Computed values

## Ca$_{4}$N$_{2}$HBr (space group R-3m)
PET-OMat-S+D3(BJ) (machine-learned potential) results
second-order elastic constant C$_{44}$: 31.19 GPa
Poisson's ratio (Voigt–Reuss–Hill average): 0.220
longitudinal wave speed c$_{L}$ in a polycrystal: 5.799 km s⁻¹
polycrystalline shear wave velocity: 3.474 km s⁻¹
elastic Debye temperature θ$_{D}$: 439.5 K

## PbSnGePAs (space group P1)
GGA-PBEsol results
remark: doubtful: it relaxed to a cell whose proportions differ from the given one's by over 8%
elastic Debye temperature θ$_{D}$: 155.3 K